Formula; Symmetry; Functional; Elastic constant C44 [GPa]; Elastic constant C55 [GPa]; Elastic constant C66 [GPa]
Ru2PtAl3; Cmmm; r2SCAN meta-GGA; 125; 129; 148